compound, space group, functional, formation energy per atom [eV per atom]
GaZnMo4C2, P-6m2, r2SCAN, -0.1
GaCu3Sr4, Pmm2, r2SCAN, -0.1
SrAuBi, P63/mmc, r2SCAN+rVV10, -0.8
C12H9ClN2O4, P-1, r2SCAN+rVV10, 0.0
Ga2IrTi5, I4/mmm, r2SCAN, -0.5
Ca3SiN3H, C2/c, r2SCAN, -1.3
AlAu3Ag, P21/c, r2SCAN, -0.2
Yb2PdB2O6, P-1, r2SCAN, -2.6
Au2Pt5Hf, I4/mmm, r2SCAN, -0.6
V3O5B, P21212, r2SCAN+U, -2.5
GaNi14Co, Amm2, r2SCAN, 0.0
AgPt5La7, Cmcm, r2SCAN, -1.0
Ca3Cu8Zn, R3m, r2SCAN, -0.1
PtMgCa2O6, C2/m, r2SCAN, -2.1
CaGe2NbO7, C2, r2SCAN, -2.4
LaSi3, Cmcm, r2SCAN, -0.3
Pd2Hf3Si4, C2/m, r2SCAN, -0.8
Mo3V2Nb, P4/mmm, r2SCAN, -0.1
BaOHAt, Pnma, r2SCAN+rVV10, -2.0
Ag8Sr3, Immm, r2SCAN, -0.2
CsAg3Cl6, P1, r2SCAN+rVV10, -1.0
Nb2AcCsO7, P4/mmm, r2SCAN, -3.1
MnZn4Se5, R3m, r2SCAN, -0.9
Cu4Ni15Nb, P4/mmm, r2SCAN, 0.0
C12H36Br8N6O2Pd3, P-1, r2SCAN+rVV10, -0.4
C4H3Cl4O4Rb, P-1, r2SCAN+rVV10, -0.9
LiMn4N4, I4/m, r2SCAN, -0.5
AlRh5Ta2, Pbam, r2SCAN, -0.8
CuY2Se4, P21/m, r2SCAN, -1.5
Hf2Zn2Al, P4/mbm, r2SCAN, -0.3
C8H5CoKO5, C2/c, r2SCAN+rVV10, -0.7
CoMn2TiO6, R3, r2SCAN+U, -2.2